Simulation summary

With r²SCAN, we obtain for LiAu3 (Pm-3m) an Au-5d N(E_F) per eV per Au atom of 0.11.
With r²SCAN, we obtain for CoRh2Ga8 (C2/m) a Co-3d N(E_F) per eV per Co atom of 0.68, a Rh-4d N(E_F) per eV per Rh atom of 0.53, a Ga-4s N(E_F) per eV per Ga atom of 0.043 and a Ga-4p N(E_F) per eV per Ga atom of 0.21.
With r²SCAN, we obtain for La4Au5Zn3 (Pm) a La-5d N(E_F) per eV per La atom of 1.04, a La-4f N(E_F) per eV per La atom of 0.15, an Au-5d N(E_F) per eV per Au atom of 0.052 and a Zn-3d N(E_F) per eV per Zn atom of 0.006.
With r²SCAN, we obtain for FePd6Te (P4/mmm) a Fe-3d N(E_F) per eV per Fe atom of 0.87, a Pd-4d N(E_F) per eV per Pd atom of 0.71, a Te-5s N(E_F) per eV per Te atom of 0.032 and a Te-5p N(E_F) per eV per Te atom of 0.96.